ordered Sc3.5Ga1.5N (space group Cmmm, No. 65), neutral point defect Ga_N, 24-atom cell, from the pure elements / SevenNet-0 (machine-learned potential) (remark: doubtful: it relaxed to a cell whose proportions differ from the given one's by over 8%) / formation enthalpy: 5.58 eV
HfIr3B4 (space group P63/m), neutral Hf-on-Ir antisite, 32-atom cell, from the pure elements / r²SCAN / formation enthalpy: 0.39 eV
Ag2AuVS4 (space group I-42m), neutral Au vacancy, 32-atom cell, from the pure elements / r²SCAN / formation enthalpy: 0.15 eV
Al3TiSc4 (space group P4/mmm, No. 123), neutral point defect Ti_Al (site 1 of 3), 32-atom cell, from the pure elements / GGA-PBEsol / formation enthalpy: 1.62 eV